First-principles data

Task: estimate the ωB97M-V//ωB97X-D3(BJ) result for the gas-phase dissociation TaO2H⁻ → TaO2⁻ + H (remark: not checked against measurements).
Answer: dissociation energy (T = 0 K) 3.02 eV

Task: estimate the r²SCAN result for an O atom (bonded to 2 In, 1 Ga and 1 Zn; 2.85 Å from the defect) (the higher in shift of 2 such) at an O vacancy holding one H (charge -1; as H on metal; the missing O was bonded to 3 In; nearest metals In at 1.8 Å, In at 1.9 Å, In at 2.1 Å, Ga at 3.5 Å and In at 3.7 Å) in amorphous InGaZnO_x (In/Ga/Zn molar ratio 3/1/1) (remark: not checked against measurements; a learned potential made the glass; it may ionize in a larger cell; metals trap two of the electrons, and in HSE06 such forms are almost never as stable as charge +1; without the cell's charged background, about 0.2 eV higher per unit of positive charge; with the core hole its sign may differ).
Answer: initial-state chemical shift of the O 1s binding energy from its mean in the defect-free film 0.19 eV and initial-state oxygen 1s core-electron binding energy minus that of the same atom without the defect -0.05 eV

Q: What does ωB97M-V//ωB97X-D3(BJ) give for gaseous CoO(OH)2 (name: dihydroxooxocobalt) (remark: not checked against measurements; unsure, as CCSD(T) disagrees; spin-contaminated)?
A: The ionization energy (adiabatic, cation rearranged) is 9.42 eV.

Q: What does PBE0-D3(BJ)//ωB97X-D3(BJ) give for gaseous WCpH (name: (cyclopentadienyl)hydridotungsten) (remark: the singlet is spin-contaminated, so the true gap is probably about twice this)?
A: The ΔE_elec(singlet − triplet) is 0.13 eV.